Relaxed structures from a DFT study of these cases:
- a 2-atom Rh cluster on bare monoclinic ZrO2(-111)
- a single Rh adatom on bare monoclinic ZrO2(-111)
- a 3-atom Rh cluster on bare monoclinic ZrO2(-111)
- a 4-atom Rh cluster on bare monoclinic ZrO2(-111)
- a 5-atom Rh cluster on bare monoclinic ZrO2(-111)
- a 6-atom Rh cluster on bare monoclinic ZrO2(-111)

They can include metastable forms and reference structures, such as a clean host or a free molecule. Learned potentials proposed many of the starting structures, and made any amorphous part.

A slab (O72Rh5Zr36, net moment 3 μB), relaxed in PBEsol with the first 36 atoms held:
113
Lattice="11.9703 0 0 -4.9808 11.1149 0 0 0 27.3" pbc="T T F"
O 8.003 3.232 2
O 2.352 6.937 2
O -3.298 10.642 2
O 10.682 0.442 2.446
O 5.032 4.147 2.446
O -0.619 7.852 2.446
O 4.436 0.532 2.537
O -1.214 4.237 2.537
O 5.106 7.942 2.537
O 8.232 0.659 2.926
Zr 9.528 2.347 2.899
O 2.582 4.364 2.926
Zr 3.877 6.052 2.899
O -3.069 8.069 2.926
Zr -1.773 9.757 2.899
O 1.8 2.027 3.142
O 8.12 5.732 3.142
O 2.47 9.437 3.142
Zr 3.832 2.599 3.155
Zr -1.819 6.304 3.155
Zr 4.501 10.009 3.155
Zr 6.307 0.128 3.431
Zr 0.589 0.353 3.428
Zr 0.657 3.833 3.431
Zr 6.909 4.058 3.428
Zr 6.976 7.538 3.431
Zr 1.258 7.762 3.428
O 5.876 2.143 3.948
O 0.226 5.848 3.948
O 6.546 9.553 3.948
O -0.562 2.257 4.149
O 5.758 5.962 4.149
O 0.108 9.667 4.149
O 8.593 3.098 4.498
O 2.943 6.803 4.498
O -2.708 10.508 4.498
O 3.771 2.94 5.138
O -1.87 6.658 5.138
O 4.418 10.357 5.105
O 6.674 0.221 5.495
O 1.048 3.921 5.51
O 7.355 7.587 5.508
O 0.243 0.318 5.72
O 6.576 4.016 5.724
O 0.916 7.706 5.729
Zr 5.531 2.061 6.033
Zr -0.108 5.773 6.04
Zr 6.206 9.475 6.052
O 4.26 0.47 6.25
O -1.397 4.179 6.174
O 4.929 7.864 6.243
Zr -0.274 2.291 6.278
Zr 6.047 5.993 6.294
Zr 0.403 9.703 6.287
Zr 8.626 3.61 6.484
Zr 2.963 7.314 6.511
Zr -2.694 10.983 6.511
O 9.742 1.758 6.604
O 4.07 5.43 6.559
O -1.535 9.121 6.576
Zr 8.444 0.135 6.72
Zr 2.808 3.849 6.747
Zr -2.842 7.563 6.755
O 1.792 1.875 7.065
O 8.118 5.597 7.085
O 2.43 9.305 7.058
O -3.965 9.384 7.184
O 7.299 1.993 7.277
O 1.655 5.69 7.307
O 5.15 10.411 7.527
O 4.591 2.99 7.649
O -1.071 6.634 7.672
O -0.193 2.899 8.295
O 0.387 10.143 8.334
O 6.023 6.27 8.352
O 8.918 3.658 8.639
O 3.269 7.368 8.672
O -2.417 11.006 8.679
O 8.079 0.034 8.849
O 2.47 3.736 8.846
O -3.178 7.465 8.855
O 0.091 0.229 9.218
O 6.232 8.862 9.204
Zr 1.522 1.785 9.266
Zr 7.663 2.075 9.341
Zr 7.812 5.493 9.285
Zr 2.053 5.751 9.379
Zr 2.045 9.25 9.378
Zr -3.764 9.444 9.423
Zr 4.536 3.316 9.623
Zr -1.113 6.96 9.649
Zr 5.106 10.748 9.565
O 0.906 7.529 9.674
O 5.753 1.533 9.828
O 6.592 3.878 9.762
Zr -1.183 3.496 9.875
Zr 5.115 7.3 9.861
Zr -0.554 10.957 9.928
O 0.165 5.157 9.984
O 9.522 1.7 10.205
O 3.339 1.777 10.307
O -2.312 5.409 10.321
O 3.913 5.351 10.254
O -1.559 8.984 10.288
O 3.945 9.128 10.474
O 0.251 2.324 10.829
O 6.78 6.469 10.838
O 1.017 10.095 10.811
Rh 0.222 0.213 11.385
Rh -2.837 9.704 11.796
Rh 7.238 8.089 11.919
Rh 5.396 9.658 11.973
Rh 7.318 10.06 13.483

A slab (O72Rh5Zr36, net moment 3 μB), relaxed in rev-vdW-DF2 with the first 36 atoms held:
113
Lattice="11.9703 0 0 -4.9808 11.1149 0 0 0 27.3" pbc="T T F"
O 8.003 3.232 2
O 2.352 6.937 2
O -3.298 10.642 2
O 10.682 0.442 2.446
O 5.032 4.147 2.446
O -0.619 7.852 2.446
O 4.436 0.532 2.537
O -1.214 4.237 2.537
O 5.106 7.942 2.537
O 8.232 0.659 2.926
Zr 9.528 2.347 2.899
O 2.582 4.364 2.926
Zr 3.877 6.052 2.899
O -3.069 8.069 2.926
Zr -1.773 9.757 2.899
O 1.8 2.027 3.142
O 8.12 5.732 3.142
O 2.47 9.437 3.142
Zr 3.832 2.599 3.155
Zr -1.819 6.304 3.155
Zr 4.501 10.009 3.155
Zr 6.307 0.128 3.431
Zr 0.589 0.353 3.428
Zr 0.657 3.833 3.431
Zr 6.909 4.058 3.428
Zr 6.976 7.538 3.431
Zr 1.258 7.762 3.428
O 5.876 2.143 3.948
O 0.226 5.848 3.948
O 6.546 9.553 3.948
O -0.562 2.257 4.149
O 5.758 5.962 4.149
O 0.108 9.667 4.149
O 8.593 3.098 4.498
O 2.943 6.803 4.498
O -2.708 10.508 4.498
O 4.418 10.363 5.121
O 3.768 2.941 5.154
O -1.874 6.664 5.154
O 6.681 0.222 5.511
O 1.054 3.921 5.526
O 7.362 7.59 5.523
O 0.241 0.317 5.742
O 6.571 4.013 5.746
O 0.911 7.705 5.752
Zr 5.534 2.064 6.056
Zr -0.108 5.777 6.061
Zr 6.209 9.479 6.072
O -1.4 4.179 6.191
O 4.257 0.47 6.272
Zr -0.274 2.293 6.304
Zr 6.046 5.994 6.318
O 4.928 7.865 6.265
Zr 0.403 9.705 6.315
Zr 8.624 3.604 6.507
Zr 2.961 7.309 6.533
Zr -2.696 10.978 6.535
O 9.742 1.75 6.627
O 4.068 5.425 6.577
O -1.538 9.117 6.604
Zr 8.446 0.123 6.753
Zr 2.806 3.839 6.776
Zr -2.848 7.554 6.787
O 1.793 1.872 7.101
O 8.118 5.595 7.115
O 2.433 9.303 7.088
O -3.975 9.382 7.234
O 7.294 1.986 7.319
O 1.646 5.685 7.346
O 5.159 10.395 7.576
O 4.597 2.983 7.695
O -1.073 6.62 7.716
O -0.204 2.892 8.338
O 6.011 6.257 8.393
O 0.385 10.142 8.379
O 8.92 3.653 8.675
O 3.276 7.359 8.704
O -2.41 11.007 8.725
O 8.086 0.025 8.902
O 2.472 3.734 8.893
O -3.185 7.459 8.906
O 0.093 0.225 9.287
Zr 1.517 1.789 9.323
Zr 7.808 5.49 9.34
O 6.244 8.853 9.301
Zr 7.666 2.067 9.398
Zr 2.049 5.747 9.432
Zr 2.048 9.248 9.437
Zr -3.748 9.441 9.493
Zr 5.113 10.73 9.633
Zr 4.535 3.311 9.686
Zr -1.117 6.955 9.706
O 0.904 7.528 9.726
O 6.593 3.871 9.835
O 5.752 1.521 9.88
Zr -1.188 3.495 9.941
Zr 5.103 7.279 9.926
O 0.163 5.156 10.046
Zr -0.559 10.952 9.993
O 9.523 1.694 10.284
O 3.905 5.351 10.337
O -1.57 8.977 10.339
O 3.331 1.777 10.39
O -2.323 5.402 10.402
O 3.94 9.105 10.543
O 0.269 2.353 10.897
O 6.776 6.46 10.903
O 1.024 10.093 10.884
Rh 0.224 0.216 11.501
Rh -2.824 9.7 11.905
Rh 7.236 8.071 12.046
Rh 5.382 9.657 12.091
Rh 7.326 10.066 13.614

A slab (O72Rh6Zr36), relaxed in r2SCAN+rVV10 with the first 36 atoms held:
114
Lattice="11.9703 0 0 -4.9808 11.1149 0 0 0 27.3" pbc="T T F"
O 8.003 3.232 2
O 2.352 6.937 2
O -3.298 10.642 2
O 10.682 0.442 2.446
O 5.032 4.147 2.446
O -0.619 7.852 2.446
O 4.436 0.532 2.537
O -1.214 4.237 2.537
O 5.106 7.942 2.537
O 8.232 0.659 2.926
Zr 9.528 2.347 2.899
O 2.582 4.364 2.926
Zr 3.877 6.052 2.899
O -3.069 8.069 2.926
Zr -1.773 9.757 2.899
O 1.8 2.027 3.142
O 8.12 5.732 3.142
O 2.47 9.437 3.142
Zr 3.832 2.599 3.155
Zr -1.819 6.304 3.155
Zr 4.501 10.009 3.155
Zr 6.307 0.128 3.431
Zr 0.589 0.353 3.428
Zr 0.657 3.833 3.431
Zr 6.909 4.058 3.428
Zr 6.976 7.538 3.431
Zr 1.258 7.762 3.428
O 5.876 2.143 3.948
O 0.226 5.848 3.948
O 6.546 9.553 3.948
O -0.562 2.257 4.149
O 5.758 5.962 4.149
O 0.108 9.667 4.149
O 8.593 3.098 4.498
O 2.943 6.803 4.498
O -2.708 10.508 4.498
O 3.774 2.967 5.128
O -1.875 6.644 5.138
O 4.445 10.379 5.14
O 6.695 0.205 5.517
O 1.039 3.918 5.513
O 7.365 7.627 5.505
O 0.243 0.304 5.741
O 6.558 4.015 5.732
O 0.918 7.717 5.733
Zr -0.105 5.77 6.047
Zr 6.209 9.48 6.035
Zr 5.547 2.075 6.063
O 4.263 0.459 6.211
O 4.917 7.882 6.174
Zr -0.271 2.294 6.317
O -1.388 4.176 6.256
Zr 6.035 5.997 6.287
Zr 0.397 9.702 6.291
Zr 8.611 3.591 6.517
Zr 2.97 7.326 6.509
Zr -2.678 11.017 6.503
O 9.746 1.729 6.621
O 4.096 5.436 6.635
O -1.573 9.132 6.576
Zr -2.847 7.546 6.736
Zr 8.44 0.145 6.78
Zr 2.805 3.821 6.752
O 1.797 1.884 7.062
O 8.097 5.595 7.059
O 2.446 9.311 7.087
O 7.312 1.999 7.266
O 1.651 5.692 7.291
O -4.009 9.39 7.296
O 4.494 2.898 7.64
O -1.063 6.685 7.661
O 5.234 10.327 7.661
O -0.2 2.724 8.348
O 6.109 6.609 8.299
O 0.366 10.106 8.337
O 3.254 7.357 8.648
O -2.41 11.051 8.648
O 8.937 3.73 8.716
O -3.167 7.458 8.837
O 8.097 0.055 8.877
O 2.448 3.752 8.877
O 6.392 3.965 9.274
Zr 7.784 5.572 9.297
Zr 1.438 1.793 9.365
Zr 2.025 5.786 9.361
Zr 2.109 9.292 9.395
Zr -3.618 9.458 9.372
Zr 7.703 2.117 9.458
Zr -1.089 7.073 9.635
Zr 5.22 10.635 9.629
O 0.264 0.118 9.736
O 5.697 1.493 9.69
Zr 4.437 3.3 9.654
O 0.087 5.254 9.813
O 0.926 7.595 9.757
Zr -1.195 3.603 9.935
Zr 5.09 7.233 9.89
O 6.466 8.871 9.924
Zr -0.564 10.942 9.912
O 9.814 1.538 10.008
O 3.865 5.405 10.265
O -1.744 9.08 10.281
O 3.292 1.703 10.381
O 3.988 9.119 10.366
O -2.334 5.651 10.472
O 6.577 6.22 10.844
O 1.031 10.17 10.839
O 0.46 2.674 10.913
Rh 6.648 4.101 11.405
Rh 6.451 1.706 11.711
Rh 8.964 1.967 11.883
Rh 9.073 4.418 12.07
Rh -0.82 2.991 12.434
Rh 7.564 3.124 13.551

A slab (O72Rh6Zr36), relaxed in r2SCAN+rVV10 with the first 36 atoms held:
114
Lattice="11.9703 0 0 -4.9808 11.1149 0 0 0 27.3" pbc="T T F"
O 8.003 3.232 2
O 2.352 6.937 2
O -3.298 10.642 2
O 10.682 0.442 2.446
O 5.032 4.147 2.446
O -0.619 7.852 2.446
O 4.436 0.532 2.537
O -1.214 4.237 2.537
O 5.106 7.942 2.537
O 8.232 0.659 2.926
Zr 9.528 2.347 2.899
O 2.582 4.364 2.926
Zr 3.877 6.052 2.899
O -3.069 8.069 2.926
Zr -1.773 9.757 2.899
O 1.8 2.027 3.142
O 8.12 5.732 3.142
O 2.47 9.437 3.142
Zr 3.832 2.599 3.155
Zr -1.819 6.304 3.155
Zr 4.501 10.009 3.155
Zr 6.307 0.128 3.431
Zr 0.589 0.353 3.428
Zr 0.657 3.833 3.431
Zr 6.909 4.058 3.428
Zr 6.976 7.538 3.431
Zr 1.258 7.762 3.428
O 5.876 2.143 3.948
O 0.226 5.848 3.948
O 6.546 9.553 3.948
O -0.562 2.257 4.149
O 5.758 5.962 4.149
O 0.108 9.667 4.149
O 8.593 3.098 4.498
O 2.943 6.803 4.498
O -2.708 10.508 4.498
O 3.777 2.969 5.139
O -1.869 6.687 5.125
O 4.445 10.362 5.139
O 6.694 0.218 5.509
O 1.046 3.907 5.51
O 7.361 7.629 5.513
O 0.246 0.31 5.733
O 6.564 4.011 5.743
O 0.91 7.723 5.728
Zr 5.541 2.071 6.036
Zr 6.212 9.478 6.047
Zr -0.102 5.779 6.057
O 4.245 0.472 6.174
O -1.395 4.167 6.171
O 4.928 7.884 6.234
Zr -0.276 2.297 6.285
Zr 6.05 6.004 6.318
Zr 0.388 9.699 6.296
Zr 8.624 3.614 6.501
Zr 2.959 7.306 6.516
Zr -2.683 11.034 6.506
O 9.736 1.727 6.608
O 4.104 5.437 6.63
Zr 8.448 0.135 6.747
O -1.55 9.141 6.654
Zr 2.791 3.853 6.772
Zr -2.845 7.528 6.751
O 1.77 1.902 7.087
O 8.123 5.595 7.058
O 2.448 9.308 7.067
O 1.67 5.693 7.245
O 7.295 1.987 7.297
O -4.002 9.404 7.294
O -1.166 6.569 7.639
O 4.561 2.911 7.662
O 5.246 10.378 7.664
O -0.278 2.801 8.319
O 6.152 6.477 8.341
O 0.462 10.336 8.309
O 8.9 3.66 8.649
O -2.394 11.072 8.649
O 3.319 7.438 8.702
O 8.121 0.055 8.848
O 2.444 3.783 8.871
O -3.17 7.482 8.876
O 0.81 7.652 9.1
Zr 2.092 9.239 9.317
Zr 1.427 1.908 9.384
Zr 7.688 2.061 9.368
Zr 7.788 5.523 9.363
Zr 2.074 5.843 9.427
Zr -3.623 9.497 9.361
Zr 4.558 3.253 9.625
Zr -1.131 7.06 9.63
Zr 5.213 10.784 9.632
O 0.24 0.213 9.689
O 6.59 3.845 9.709
O 0.082 5.271 9.791
O 5.798 1.483 9.944
Zr -1.226 3.574 9.903
Zr 5.14 7.323 9.934
O 6.421 8.985 9.86
Zr -0.586 10.994 9.865
O 4.172 5.268 9.969
O 9.569 1.691 10.264
O -1.76 9.127 10.27
O 3.31 1.737 10.353
O -2.324 5.455 10.359
O 3.967 9.343 10.447
O 0.345 2.768 10.823
O 6.793 6.38 10.913
O 0.862 9.94 10.863
Rh 3.279 5.659 11.837
Rh 0.77 5.783 11.762
Rh 3.396 8.099 12.031
Rh 0.963 8.222 11.991
Rh 5.489 6.643 12.415
Rh 2.07 6.767 13.683

A slab (O72Rh6Zr36, net moment 6 μB), relaxed in r2SCAN+rVV10 with the first 36 atoms held:
114
Lattice="11.9703 0 0 -4.9808 11.1149 0 0 0 27.3" pbc="T T F"
O 8.003 3.232 2
O 2.352 6.937 2
O -3.298 10.642 2
O 10.682 0.442 2.446
O 5.032 4.147 2.446
O -0.619 7.852 2.446
O 4.436 0.532 2.537
O -1.214 4.237 2.537
O 5.106 7.942 2.537
O 8.232 0.659 2.926
Zr 9.528 2.347 2.899
O 2.582 4.364 2.926
Zr 3.877 6.052 2.899
O -3.069 8.069 2.926
Zr -1.773 9.757 2.899
O 1.8 2.027 3.142
O 8.12 5.732 3.142
O 2.47 9.437 3.142
Zr 3.832 2.599 3.155
Zr -1.819 6.304 3.155
Zr 4.501 10.009 3.155
Zr 6.307 0.128 3.431
Zr 0.589 0.353 3.428
Zr 0.657 3.833 3.431
Zr 6.909 4.058 3.428
Zr 6.976 7.538 3.431
Zr 1.258 7.762 3.428
O 5.876 2.143 3.948
O 0.226 5.848 3.948
O 6.546 9.553 3.948
O -0.562 2.257 4.149
O 5.758 5.962 4.149
O 0.108 9.667 4.149
O 8.593 3.098 4.498
O 2.943 6.803 4.498
O -2.708 10.508 4.498
O 3.775 2.95 5.137
O -1.896 6.64 5.127
O 4.436 10.327 5.145
O 6.696 0.206 5.513
O 1.036 3.894 5.523
O 7.348 7.627 5.508
O 0.249 0.301 5.732
O 6.565 4.006 5.737
O 0.912 7.723 5.727
Zr 5.547 2.066 6.04
Zr 6.211 9.474 6.05
Zr -0.113 5.78 6.082
O 4.26 0.471 6.21
Zr -0.277 2.277 6.309
O -1.378 4.159 6.287
Zr 6.051 5.995 6.308
O 4.935 7.881 6.3
Zr 0.39 9.691 6.289
O 9.713 1.717 6.542
Zr 8.618 3.6 6.504
Zr 2.961 7.289 6.527
Zr -2.676 11.012 6.494
O 4.105 5.422 6.591
O -1.573 9.16 6.578
Zr 8.451 0.127 6.748
Zr -2.848 7.539 6.748
Zr 2.8 3.851 6.755
O 1.795 1.882 7.083
O 8.103 5.592 7.069
O 2.449 9.281 7.091
O 1.687 5.704 7.236
O 7.299 1.985 7.302
O -4.005 9.389 7.305
O -1.127 6.75 7.588
O 4.578 2.929 7.654
O 5.274 10.422 7.664
O 0.414 10.187 8.331
O -0.327 2.471 8.382
O 6.059 6.375 8.361
O 8.9 3.645 8.657
O -2.423 11.045 8.655
O 8.116 0.04 8.839
O 2.441 3.703 8.84
O 3.23 7.351 8.755
O -3.212 7.431 8.885
O -0.08 5.123 9.214
Zr 1.48 1.78 9.317
Zr 7.698 2.037 9.383
Zr 7.702 5.492 9.353
Zr 2.106 9.229 9.358
Zr -3.633 9.465 9.38
Zr 1.926 5.702 9.457
O 0.779 7.58 9.527
Zr 4.545 3.194 9.629
Zr 5.223 10.788 9.638
O 6.57 3.806 9.749
Zr -1.205 7.002 9.653
O 6.383 8.933 9.772
O 0.279 0.15 9.877
O 5.791 1.448 9.882
Zr -1.209 3.584 9.878
Zr 5.075 7.32 9.923
Zr -0.526 10.898 9.934
O 4.098 5.198 10.114
O 9.557 1.653 10.291
O -1.772 9.079 10.269
O 3.326 1.675 10.369
O 9.542 5.369 10.447
O 3.97 9.344 10.444
O 0.994 9.97 10.846
O 0.482 2.821 10.861
O 6.761 6.377 10.899
Rh 1.127 6.939 11.712
Rh 1.151 4.433 11.915
Rh 3.312 5.649 11.927
Rh -1.075 5.612 12.021
Rh 3.391 8.177 12.156
Rh 5.464 6.717 12.405

A slab (O72Rh6Zr36, net moment 4 μB), relaxed in r2SCAN+rVV10 with the first 36 atoms held:
114
Lattice="11.9703 0 0 -4.9808 11.1149 0 0 0 27.3" pbc="T T F"
O 8.003 3.232 2
O 2.352 6.937 2
O -3.298 10.642 2
O 10.682 0.442 2.446
O 5.032 4.147 2.446
O -0.619 7.852 2.446
O 4.436 0.532 2.537
O -1.214 4.237 2.537
O 5.106 7.942 2.537
O 8.232 0.659 2.926
Zr 9.528 2.347 2.899
O 2.582 4.364 2.926
Zr 3.877 6.052 2.899
O -3.069 8.069 2.926
Zr -1.773 9.757 2.899
O 1.8 2.027 3.142
O 8.12 5.732 3.142
O 2.47 9.437 3.142
Zr 3.832 2.599 3.155
Zr -1.819 6.304 3.155
Zr 4.501 10.009 3.155
Zr 6.307 0.128 3.431
Zr 0.589 0.353 3.428
Zr 0.657 3.833 3.431
Zr 6.909 4.058 3.428
Zr 6.976 7.538 3.431
Zr 1.258 7.762 3.428
O 5.876 2.143 3.948
O 0.226 5.848 3.948
O 6.546 9.553 3.948
O -0.562 2.257 4.149
O 5.758 5.962 4.149
O 0.108 9.667 4.149
O 8.593 3.098 4.498
O 2.943 6.803 4.498
O -2.708 10.508 4.498
O 3.772 2.936 5.141
O -1.876 6.669 5.141
O 4.443 10.373 5.127
O 6.688 0.217 5.512
O 1.044 3.919 5.507
O 7.363 7.609 5.518
O 0.239 0.313 5.729
O 6.567 4.011 5.733
O 0.91 7.709 5.744
Zr -0.111 5.772 6.041
Zr 5.544 2.065 6.051
Zr 6.216 9.483 6.062
O -1.405 4.175 6.18
O 4.936 7.868 6.232
O 4.261 0.472 6.256
Zr -0.285 2.291 6.289
Zr 6.047 5.993 6.299
Zr 0.403 9.701 6.316
Zr 8.618 3.619 6.51
Zr 2.969 7.31 6.505
Zr -2.688 11.004 6.512
O 9.744 1.733 6.629
O 4.074 5.423 6.567
O -1.549 9.137 6.622
Zr 2.804 3.84 6.74
Zr 8.453 0.118 6.75
Zr -2.855 7.551 6.774
O 1.775 1.888 7.069
O 8.094 5.601 7.094
O 2.473 9.293 7.052
O 7.299 1.987 7.297
O 1.64 5.679 7.302
O -3.979 9.41 7.25
O 5.175 10.334 7.628
O 4.589 2.982 7.669
O -1.087 6.614 7.668
O -0.218 2.881 8.312
O 0.476 10.142 8.341
O 5.995 6.341 8.356
O 3.234 7.336 8.65
O 2.61 0.028 8.719
O 8.899 3.645 8.655
O 2.478 3.747 8.845
O 8.099 0.041 8.877
O -3.213 7.45 8.867
O 0.093 0.237 9.32
Zr 1.469 1.862 9.314
Zr 7.675 2.076 9.37
Zr 7.755 5.58 9.405
Zr 2.024 5.745 9.379
Zr 2.093 9.202 9.377
Zr -3.588 9.503 9.437
Zr 4.554 3.361 9.649
Zr -1.109 6.925 9.644
O 6.346 8.883 9.585
Zr 5.1 10.694 9.646
O 0.925 7.515 9.735
O 5.737 1.545 9.812
O 6.58 3.89 9.808
Zr -1.239 3.521 9.895
O 0.142 5.148 9.936
Zr 5.063 7.228 9.911
Zr -0.534 11.019 9.919
O -1.475 8.947 9.965
O 9.515 1.687 10.272
O 3.899 5.372 10.295
O -2.341 5.4 10.373
O 3.967 9.102 10.382
O 3.312 1.939 10.482
O 0.242 2.486 10.857
O 6.705 6.539 10.855
O 1.133 10.065 10.906
Rh 0.275 0.363 11.439
Rh 7.018 8.986 11.58
Rh -2.41 9.253 11.822
Rh 2.704 0.676 12.143
Rh -0.267 10.411 12.38
Rh -3.926 10.357 13.476

A slab (O72Rh6Zr36), relaxed in PBEsol with the first 36 atoms held:
114
Lattice="11.9703 0 0 -4.9808 11.1149 0 0 0 27.3" pbc="T T F"
O 8.003 3.232 2
O 2.352 6.937 2
O -3.298 10.642 2
O 10.682 0.442 2.446
O 5.032 4.147 2.446
O -0.619 7.852 2.446
O 4.436 0.532 2.537
O -1.214 4.237 2.537
O 5.106 7.942 2.537
O 8.232 0.659 2.926
Zr 9.528 2.347 2.899
O 2.582 4.364 2.926
Zr 3.877 6.052 2.899
O -3.069 8.069 2.926
Zr -1.773 9.757 2.899
O 1.8 2.027 3.142
O 8.12 5.732 3.142
O 2.47 9.437 3.142
Zr 3.832 2.599 3.155
Zr -1.819 6.304 3.155
Zr 4.501 10.009 3.155
Zr 6.307 0.128 3.431
Zr 0.589 0.353 3.428
Zr 0.657 3.833 3.431
Zr 6.909 4.058 3.428
Zr 6.976 7.538 3.431
Zr 1.258 7.762 3.428
O 5.876 2.143 3.948
O 0.226 5.848 3.948
O 6.546 9.553 3.948
O -0.562 2.257 4.149
O 5.758 5.962 4.149
O 0.108 9.667 4.149
O 8.593 3.098 4.498
O 2.943 6.803 4.498
O -2.708 10.508 4.498
O 3.777 2.946 5.13
O -1.899 6.639 5.122
O 4.436 10.328 5.14
O 6.693 0.212 5.506
O 1.03 3.894 5.514
O 7.345 7.625 5.5
O 0.247 0.297 5.726
O 6.569 4.003 5.726
O 0.909 7.723 5.715
Zr 5.543 2.059 6.027
Zr 6.204 9.467 6.038
Zr -0.121 5.777 6.068
O 4.253 0.471 6.197
Zr -0.273 2.28 6.295
O -1.384 4.158 6.271
Zr 6.055 5.992 6.295
O 4.937 7.876 6.288
Zr 0.39 9.694 6.273
O 9.715 1.719 6.545
Zr 8.614 3.6 6.499
Zr 2.956 7.295 6.515
Zr -2.683 11.008 6.485
O 4.107 5.422 6.579
O -1.577 9.159 6.57
Zr 8.453 0.13 6.745
Zr 2.803 3.856 6.742
Zr -2.849 7.539 6.746
O 1.791 1.881 7.062
O 8.101 5.59 7.061
O 2.44 9.291 7.068
O 1.686 5.702 7.206
O 7.306 1.985 7.293
O -4.01 9.379 7.294
O 4.578 2.93 7.633
O -1.135 6.752 7.577
O 5.26 10.408 7.656
O 0.408 10.2 8.3
O -0.318 2.497 8.357
O 6.068 6.357 8.351
O -2.444 11.046 8.634
O 8.896 3.667 8.662
O 3.233 7.363 8.698
O 8.113 0.031 8.831
O 2.438 3.697 8.813
O -3.225 7.424 8.883
O -0.086 5.13 9.183
Zr 1.475 1.781 9.283
Zr 2.097 9.239 9.334
Zr 7.702 2.044 9.364
Zr 7.699 5.49 9.354
Zr 1.936 5.711 9.404
Zr -3.646 9.473 9.356
O 0.768 7.593 9.476
Zr 4.543 3.18 9.604
Zr -1.214 7.016 9.639
Zr 5.203 10.771 9.63
O 6.569 3.804 9.742
O 0.254 0.154 9.828
O 6.367 8.937 9.778
O 5.793 1.452 9.855
Zr -1.197 3.596 9.853
Zr 5.073 7.314 9.887
Zr -0.534 10.903 9.897
O 4.09 5.206 10.037
O 9.561 1.642 10.248
O -1.786 9.088 10.228
O 3.326 1.665 10.324
O 9.558 5.376 10.483
O 3.931 9.33 10.472
O 0.484 2.814 10.832
O 0.971 9.982 10.802
O 6.731 6.368 10.9
Rh 1.071 6.955 11.528
Rh 3.308 5.437 11.85
Rh 1.14 4.441 11.863
Rh 3.314 7.98 11.924
Rh -1.014 5.609 11.97
Rh 5.364 6.611 12.355

A slab (O72Rh6Zr36), relaxed in rev-vdW-DF2 with the first 36 atoms held:
114
Lattice="11.9703 0 0 -4.9808 11.1149 0 0 0 27.3" pbc="T T F"
O 8.003 3.232 2
O 2.352 6.937 2
O -3.298 10.642 2
O 10.682 0.442 2.446
O 5.032 4.147 2.446
O -0.619 7.852 2.446
O 4.436 0.532 2.537
O -1.214 4.237 2.537
O 5.106 7.942 2.537
O 8.232 0.659 2.926
Zr 9.528 2.347 2.899
O 2.582 4.364 2.926
Zr 3.877 6.052 2.899
O -3.069 8.069 2.926
Zr -1.773 9.757 2.899
O 1.8 2.027 3.142
O 8.12 5.732 3.142
O 2.47 9.437 3.142
Zr 3.832 2.599 3.155
Zr -1.819 6.304 3.155
Zr 4.501 10.009 3.155
Zr 6.307 0.128 3.431
Zr 0.589 0.353 3.428
Zr 0.657 3.833 3.431
Zr 6.909 4.058 3.428
Zr 6.976 7.538 3.431
Zr 1.258 7.762 3.428
O 5.876 2.143 3.948
O 0.226 5.848 3.948
O 6.546 9.553 3.948
O -0.562 2.257 4.149
O 5.758 5.962 4.149
O 0.108 9.667 4.149
O 8.593 3.098 4.498
O 2.943 6.803 4.498
O -2.708 10.508 4.498
O 3.772 2.951 5.147
O -1.901 6.641 5.136
O 4.432 10.328 5.156
O 6.698 0.212 5.522
O 1.037 3.896 5.53
O 7.351 7.626 5.515
O 0.244 0.295 5.747
O 6.563 4.001 5.749
O 0.907 7.72 5.738
Zr 5.542 2.064 6.049
Zr -0.117 5.78 6.088
Zr 6.206 9.47 6.06
O 4.251 0.47 6.218
Zr -0.274 2.28 6.322
O -1.384 4.157 6.297
Zr 6.054 5.993 6.321
O 4.934 7.875 6.313
Zr 0.39 9.695 6.3
Zr 8.612 3.593 6.52
Zr 2.953 7.285 6.54
Zr -2.685 11.003 6.508
O 9.712 1.713 6.558
O 4.103 5.417 6.603
O -1.576 9.153 6.591
Zr 8.451 0.12 6.774
Zr 2.798 3.846 6.779
Zr -2.849 7.528 6.774
O 1.792 1.879 7.096
O 8.102 5.587 7.087
O 2.443 9.285 7.101
O 7.296 1.978 7.333
O 1.677 5.697 7.259
O -4.015 9.373 7.333
O -1.129 6.737 7.618
O 4.58 2.921 7.682
O 5.269 10.405 7.699
O 0.401 10.192 8.346
O -0.331 2.476 8.402
O 6.058 6.348 8.392
O 8.898 3.656 8.693
O -2.437 11.04 8.672
O 3.236 7.359 8.751
O 8.116 0.024 8.878
O 2.435 3.693 8.873
O -3.221 7.413 8.928
Zr 1.472 1.774 9.343
O -0.084 5.117 9.267
Zr 7.696 2.036 9.419
Zr 7.7 5.485 9.402
Zr 2.098 9.233 9.383
Zr -3.645 9.462 9.411
Zr 1.935 5.707 9.481
O 0.767 7.588 9.525
Zr 4.538 3.176 9.667
Zr -1.211 6.997 9.696
Zr 5.206 10.762 9.689
O 6.566 3.8 9.806
O 6.367 8.921 9.821
O 0.26 0.143 9.907
O 5.789 1.441 9.915
Zr -1.21 3.57 9.923
Zr 5.069 7.3 9.957
Zr -0.539 10.89 9.965
O 4.087 5.208 10.115
O 9.552 1.641 10.332
O -1.79 9.078 10.307
O 3.317 1.657 10.407
O 9.551 5.354 10.543
O 3.934 9.317 10.535
O 0.476 2.797 10.899
O 0.979 9.969 10.872
O 6.75 6.37 10.957
Rh 1.063 6.951 11.639
Rh 1.136 4.425 11.979
Rh 3.33 5.418 11.969
Rh 3.325 7.983 12.047
Rh -1.045 5.604 12.081
Rh 5.408 6.617 12.461
